Q: What does the study of a defect (r2SCAN+rVV10, against HSE06's band edges, with one trapped carrier's self-interaction removed) give for Zn_Ga in CsGaSe2-mC16?
A: The defect formation energy E_f (EF at midgap, most favorable chemical potentials) is -0.11 eV.